DFT results

| Compound | Symmetry | System | Functional | Lowest ω_opt(Γ) (< 0 if imaginary) [cm⁻¹] |
|---|---|---|---|---|
| NiRh2YB | P4/mmm | +2% uniaxial strain along [100] | PET-MAD-S 1.6 (machine-learned potential) | 52.93 |